Calculated properties

In3AlAs4 (P-43m), Rh-for-Al substitution, an ordered alloy by DD-RSH-CAM → nearest-neighbor Rh-As distance (charge state +2) 2.35 Å, magnitude of the Rh displacement from its lattice site for defect charge +2 0.02 Å, nearest-neighbor Rh-As distance (charge state 0) 2.42 Å, magnitude of the Rh displacement from its lattice site for defect charge 0 0.01 Å, nearest-neighbor Rh-As distance (charge state -1) 2.46 Å, magnitude of the Rh displacement from its lattice site for defect charge -1 0.01 Å